Simulation summary

1. BaSrMgRh in R3m: r²SCAN+rVV10 formation energy from the elements -0.17 eV atom⁻¹
2. AlInCa in P-6m2, #187: r²SCAN formation energy from the elements -0.39 eV atom⁻¹